Computed values

optB88-vdW run on Pt₂GeSi₂ (P1̄), neutral missing platinum atom (v_Pt) (9-fold site), 30-atom cell, from the pure elements (remark: doubtful: it includes the strain energy of another functional's geometry) finished: formation energy = 1.88 eV